Computed values

When the reaction NH2* + H2O2 → OOH* + NH3 (surface group's replacement) on amorphous Si3N4 with 4.3 NH2 and 4.3 NH per nm² (periodic cell with a 1.16 nm² cross section) is calculated with RPBE//r2SCAN+rVV10 (remark: not checked against measurements; one patch of a glass that a learned potential made), the E_ads before reaction (negative = bound) is -0.30 eV and the overall reaction energy at the most favourable site found (isolated reactants → isolated products) is -0.60 eV.
We ran r²SCAN on an N vacancy near the interface of pseudomorphic Al0.5Ga0.5N on GaN(0001) (6.0 Å into the Al0.5Ga0.5N from interface 1, the Ga face, (0001), of GaN against Al0.5Ga0.5N, at a site bonded to 2 Al + 2 Ga) (remark: one site in one model; the same calculation in HSE06 missed its lab check) and found that its U_eff (q = +2) is -0.12 eV, its U_eff (q = +1) is 2.64 eV and its U_eff (q = 0) is 0.40 eV.
When a free-standing (-111) slab of monoclinic (P21/c) ZrO2 with 6 cation layers (each face with 2 H2O taken up, 2 Y-for-Zr substitution plus 1 O vacancy per 44 Å² cell, dopants in the slab center) is calculated with r2SCAN+rVV10 (remark: not checked against measurements), the energy to dissolve bixbyite Y2O3 in the host and precipitate monoclinic ZrO2 is 0.693 eV per Y.
We ran r2SCAN ΔSCF on r2SCAN+rVV10 geometries on a surface Cu atom (bonded to O, and to Cl of the adsorbate; 0.7 Å below the adsorbate-free surface's top heavy atom) beside reacted SiH2Cl2 (split into ClH2Si (on Cu and O) and Cl (on Cu)) on clean (111)-oriented Cu2O surface (adsorbed at a surface density of 0.81 × 10¹⁴ per cm²) (remark: its lab check passed, but had no case like this; another termination may be more stable; the surface is metastable, as it has a lower form; includes a rearrangement of the slab; its calibration, in a metal, may not carry over; other products may be lower; less sure for a transition metal in a compound) and found that its Cu 2p3/2 BE (vs. E_vac of the adsorbate-free surface, one-point calibration to experiment) is 937.72 eV.
We ran PBEsol ΔSCF on r2SCAN+rVV10 geometries on an N atom (in C5H15N2Sn; bonded to 2 C and Sn, and to Zn of the surface) of the adsorbed product of the step O-H* + SnMe(NMe2)3 → O-SnMe(NMe2)2* + HNMe2 on hydroxylated wurtzite ZnO(0001) (5.6 bridging OH/nm²) (adsorbed at a surface density of 0.92 × 10¹⁴ per cm²) (remark: its lab check passed, but had no case like this; the slab has an unscreened polarization field; the slab's own field lowers the top's lines by roughly 0.2 eV against the substrate's; the product may have lower forms) and found that its N 1s BE (vs. E_vac of the adsorbate-free surface, one-point calibration to experiment) is 401.60 eV.
When the reaction H2* + F* → HF* + H* on Ir(211) precovered with 14.6 F per nm² (1.09 nm² cell) is calculated with rev-vdW-DF2 (remark: this method missed its lab check on clean surfaces' barriers; the layer rearranges into a higher form than its reference, and a lower one may exist; the layer has a lower arrangement that the search missed; a lower minimum lies just before the saddle; the top lies below the separated reactants or products), the E_act vs. separately adsorbed reactants is -0.01 eV.
When gaseous Zn(NHMe) (name: (methylamido)zinc) is calculated with binary-encounter-Bethe (BEB) theory on G0W0 levels//ωB97X-D3(BJ) (remark: this method missed its lab check), the maximum total EI cross section is 9.20 Å².
We ran LAK on r2SCAN geometries on a Ga atom (with a share of the trapped electrons; neighbours O at 1.88, 1.90 and 2.02 Å; nearest metal Ga at 2.44 Å; 1.7 Å from the defect) at an O vacancy (charge 0; the missing O was bonded to 2 Ga and 1 Zn; nearest metals Ga at 1.6 Å, Ga at 1.7 Å, Zn at 2.7 Å, Ga at 3.4 Å and Zn at 3.5 Å) in amorphous oxide with a metal composition of In:Ga:Zn = 2:3:1 (remark: such values missed their lab check; a learned potential made the glass) and found that its C_Q(⁷¹Ga) is 29.3 MHz and its η_Q is 0.47.
When an unsupported 5-cation-layer ZrO2 (211) slab cleaved from the antipolar Pbca phase (indices based on a 10.1 × 5.3 × 5.1 Å unit cell, F substituted for 4 O per 91 Å² on each face, 2 F per O removed) is calculated with r2SCAN+rVV10 (remark: not checked against measurements), the surface stress σ_s parallel to the 7.32 Å side of the cell (+ tensile, − compressive) is 2.63 N/m, the in-plane surface stress normal to the 7.32 Å lattice vector (positive = tensile) is 1.41 N/m and the shear surface stress abs(f_12) (axis 1 along the 7.32 Å lattice vector) is 0.86 N/m.
We ran HSE06 on Nb on Hf's site next to Sc on Hf's site in monoclinic HfO2 in P21/c (charge +1, spin 1/2, about C1 symmetry, nucleus: O with 3 Hf at 2.03 to 2.16 Å, 2.83 Å from the atom with the most spin) and found that its isotropic ¹⁷O HFCC is -6.11 MHz, its A_dip(¹⁷O) (A∥ = A_iso + 2A_dip) is -6.84 MHz, its ¹⁷O quadrupolar coupling constant C_Q is -1.07 MHz, its quadrupolar asymmetry parameter η_Q is 0.59, its ∫(ρ↑ − ρ↓) dV over the atom's Voronoi cell is 0.038 electrons and its site-projected net spin of s character (PAW sphere) is 0.001 electrons.
When the Ca-Si pair (Ca_Al–Si_Al) in α-aluminum oxide in No. 167 (defect charge of -2) is calculated with r²SCAN (remark: such values missed their lab check, which had only other elements), the initial-state Al 2p core-level shift ΔE_B with respect to the perfect crystal for the atom at 2.9 Å from the defect centre is -0.77 eV and the initial-state Al 2p core-level shift ΔE_B with respect to the perfect crystal for the atom at 3.5 Å from the defect centre is -1.27 eV.
We ran r2SCAN+rVV10 with HSE06 band edges on a Be substitutional on As in α-arsenic selenide (4e position, CN = 3 (Se), average neighbour distance 2.42 Å) (remark: a charge may not be stable; such peaks were too low in GaN; this method missed its lab check on levels) and found that its emission maximum assuming radiative electron capture by a center of charge 0 is 1.29 eV.
When the reaction SiClN(C(CH3)(NCH3))(CH3)* → Me-amd* + SiCl* on Sc/Si-terminated ScSi(010) (axes c < a < b) (Me-amd: N,N'-dimethylacetamidinate) is calculated with rev-vdW-DF2 (remark: the barrier may be far too high, as the path may not begin at the reactant's lowest pose), the nitrogen-silicon distance in the activated complex (bond being broken) is 2.46 angstrom, the modulus of the imaginary harmonic frequency of the transition structure on a rigid slab is 157 cm⁻¹, the net Bader charge of the adsorbate at the transition state is -1.45 e and the ZPVE correction to the forward barrier height is 0.03 eV.
We ran r2SCAN+rVV10 on the band of the symmetric N-C stretch of CH3 bonded to N (one mode per cell) at the reacting site after the step SiMe3(NMe2) → SiMe3* + NMe2* on clean Mo(110) surface (lateral cell size 1.1 nm²) (remark: not checked against measurements; the product may have lower forms) and found that its out-of-plane IR intensity per cell is 6.9 km/mol.
When a P substitutional on Se in ordered Mg0.5Zn0.5Se in No. 115 (atomically ordered alloy) is calculated with r2SCAN+rVV10 with HSE06 band edges (remark: a charge may not be stable; the host's gap may be too narrow; this method missed its lab check), the trap level E_t − E_v (2+/0) is 0.17 eV and the trap depth E_c − E_t (2+/0) is 2.77 eV.
When *N2O → *N2 + *O on Ru(0001) predosed with chlorine to 5.9 atoms nm⁻² (simulation cell of 1.02 nm² in the surface plane) is calculated with rev-vdW-DF2 (remark: not checked against measurements), the ΔE of reaction with adsorbates at infinite separation is -2.91 eV.
We ran ωB97M-V//r2SCAN+rVV10 on the ligand transfer F* + BCl3 → Cl* + BFCl2, which hands Cl to a top Al atom (originally bonded to 5 F) on alpha-AlF3 (01-12), 5-fold coordinated site (lateral cell area of 1.92 nm²) (remark: not checked against measurements; the ligand ends on another atom) and found that its reaction energy from the most strongly bound state found to the separated products is 1.21 eV.
We ran HSE06 on r2SCAN geometries on an H atom (neighbours Ga at 1.54 Å (which has 3 O); nearest O at 2.32 and 2.71 Å) at interstitial H (charge -1; as H on metal; nearest metals Ga at 1.5 Å, Ga at 2.6 Å, Ga at 3.4 Å, Ga at 3.4 Å and Ga at 3.5 Å) in non-crystalline Ga2O3 (remark: such values missed their lab check, which had only other elements; a learned potential made the glass; usually not the lowest form at this charge) and found that its ²H quadrupole coupling constant C_Q is 0.077 MHz and its η_Q is 0.05.
We ran r2SCAN+rVV10 on a sheet of NbOI2-type NbOClBr, Cl side up and Br side down (in a form with the cell's two metals shifted opposite ways, on its own relaxed lattice) (remark: not checked against measurements) and found that its E − E_polar is 3.81 meV per 8-atom cell.
When an Os substitutional on Mg in periclase (magnesium oxide) (charge +2, spin 1, about D4h symmetry, nucleus: O with 6 Mg at 2.09 to 2.13 Å, 3.62 Å from the atom with the most spin, mean of 8 alike) is calculated with HSE06, the isotropic ¹⁷O HFCC is -0.16 MHz, the A_dip(¹⁷O) (A∥ = A_iso + 2A_dip) is -0.18 MHz, the ¹⁷O quadrupolar coupling constant C_Q is 0.08 MHz, the ∫(ρ↑ − ρ↓) dV over the atom's Voronoi cell is 0.001 electrons and the l = 1 component of the spin population in the atom's PAW sphere is 0.001 electrons.
We ran transition-state theory on PBEsol with r2SCAN+rVV10's prefactor on a single In atom adsorbed at the B step edge (triangular microfacet) of Zn(0001) (remark: the same calculation in r2SCAN+rVV10 missed its lab check on barriers) and found that its step-down hop rate per path at 25 °C is 1.8e+08 s⁻¹, its step-down hop rate per path at 100 °C is 9.5e+08 s⁻¹, its step-down hop rate per path at 250 °C is 6.4e+09 s⁻¹ and its step-down hop rate per path at 400 °C is 1.9e+10 s⁻¹.
When P on In's site next to P on In's site in zinc-blende InP in F-43m (charge +1, spin 1/2, about C1 symmetry, nucleus: P with 3 P at 2.18 to 2.26 Å, part of the defect, 2.63 Å from the atom with the most spin) is calculated with HSE06 (remark: this charge is never the stable one; the isotropic part lacks core polarization), the ³¹P HFC A_xx (principal value of smallest magnitude) is 1661 MHz, the intermediate-magnitude principal value of the ³¹P hyperfine tensor is 1670 MHz and the strongest principal phosphorus-31 hyperfine coupling is 1861 MHz.
We ran r²SCAN on an O atom (bonded to 1 Ga and 2 Zn; to 1 Ga and 3 Zn without the defect; 2.36 Å from the defect) at interstitial H (charge +1; as a hydroxyl; nearest metals Ga at 2.4 Å, Zn at 2.6 Å, Ga at 2.7 Å, Zn at 2.9 Å and Ga at 3.1 Å) in amorphous gallium zinc oxide with an atomic Ga:Zn ratio of 1:1 (remark: such values missed their lab check; a learned potential made the glass) and found that its ¹⁷O quadrupole coupling constant (C_Q) is 4.84 MHz and its η_Q is 0.75.
We ran harmonic transition-state theory on RPBE//rev-vdW-DF2 on the reaction Ni(tmeda)* → Ni(CH3N(CH3)CH2CHN(CH3)CH3)* + H* on Ni/Si-terminated NiSi(010) (axes b < a < c) (tmeda: tetramethylethylenediamine) (remark: the barrier may be too low, as DFT didn't follow the whole path; the barrier may be far too high, as the path may not begin at the reactant's lowest pose) and found that its lg(k_fwd/s⁻¹) at 200 °C is 7.0, its lg(k_fwd/s⁻¹) at 300 °C is 8.5, its lg(k_fwd/s⁻¹) at 400 °C is 9.6 and its base-10 logarithm of the per-site reverse rate constant in s⁻¹ at 300 °C and unit coverages is 4.8.
When a surface O atom (bonded to 2 H and Si; donating an H bond to Br, donating an H bond to O; 0.1 Å below the adsorbate-free surface's top heavy atom) beside reacted HBr (split into Br (with no bond to the surface) and H (on O)) on Si(111), with one OH on each top Si atom (coverage 0.87 per nm²) is calculated with r2SCAN ΔSCF on r2SCAN+rVV10 geometries (remark: its lab check passed, but had no case like this; an idealized termination; other products may be lower), the O 1s BE (vs. E_vac of the adsorbate-free surface, one-point calibration to experiment) is 538.23 eV.
We ran r2SCAN+rVV10 on the reaction PH3(g) → PH2* + H* (dissociative adsorption; PH2 goes to the Ga atom and H to the N atom) at two top atoms that face each other across a trough (bare Ga and bare N) on clean GaN(10-10) (1.32 nm² cell) (remark: not checked against measurements) and found that its reactant adsorption energy (negative if bound) is -1.04 eV and its energy of reaction, from isolated reactants to product is -1.88 eV.
When an intact Hf–O bond close to the HfO2/Si(001) interface (1.7 Å into the amorphous HfO2 from interface 1, the upper (001) face of Si against HfO2, total charge 0, reaction: among the atoms of Hf-O + H2O, a step that breaks Si-O, Hf-O and O-H and forms Si-O, Si-O and O-H) is calculated with RPBE (remark: one path at one site in one model; not checked against measurements), the reaction energy, ΔE is 1.33 eV.
When W–O bond cleavage in WO2(OH)-OWO2OH (a cluster model of WO3) by H2SO4 in aqueous solution (with 3 extra waters treated explicitly, 1 mol L⁻¹ preassembled etchant, metal first coordinates the incoming group) is calculated with B3LYP-D4/C-PCM (remark: this method missed its lab check; the metal has fewer neighbors than in many solids, so may react far more easily than its film; the metal may hold too few waters; ωB97M-V's barriers on metals are below measured ones; forms with a further bridge, which can be much lower, were left out), the Gibbs free energy increase at 25 °C between the two points that define the ωB97M-V barrier is 40.0 kJ mol⁻¹.
When the 12 O atoms (those within 4 Å of the defect) at interstitial H (charge -1; as H on metal; nearest metals Ga at 1.7 Å, Zn at 1.9 Å, Ga at 2.5 Å, Ga at 2.6 Å and Ga at 3.2 Å) in amorphous oxide with a metal composition of In:Ga:Zn = 1:4:1 is calculated with r²SCAN (remark: not checked against measurements; a learned potential made the glass; usually not the lowest form at this charge; without the cell's charged background, about 0.2 eV higher per unit of positive charge), the mean O 1s ΔBE (initial state, same atoms, defective minus defect-free) is -0.15 eV.
We ran DD-RSH-CAM on Li in an interstitial position in ordered Sc0.125Al0.875N in No. 8 (atomically ordered alloy) (remark: this charge state isn't settled) and found that its nearest-neighbour distance d_NN of Li (neighbour: N), charge -1 is 1.90 angstrom.
We ran optB88-vdW//rev-vdW-DF2 on Si3H8(ads) → SiH3SiH2(ads) + SiH3(ads) on Si-terminated MoSi2(112) (tetragonal phase) precovered with 6.5×10¹⁴ Br atoms/cm² (simulation cell of 1.24 nm² in the surface plane) (remark: the same calculation in rev-vdW-DF2 missed its lab check on clean surfaces' barriers; the layer has a lower arrangement that the search missed; the barrier may be too high, as the path starts above the reactants' lowest state; the surface itself rearranges; the layer rearranges into a higher form than its reference, and a lower one may exist) and found that its transition-state energy referenced to the vapour-phase reactant is 1.34 eV and its ΔE_TS relative to the clean surface (gas-phase reference for both) is 1.35 eV.
When TS4 of Si-Ge bond breaking in SiF3-Ge(GeH3)3 (SiGe cluster model) by the HF2⁻ anion in water (3 further explicit waters, etchant at 1 mol/L, associative path; at this point: H transfer) is calculated with B3LYP-D4/C-PCM, the silicon–germanium separation along the bond to the leaving group is 4.539 angstrom and the imag. freq. (abs. value) is 1266 cm⁻¹.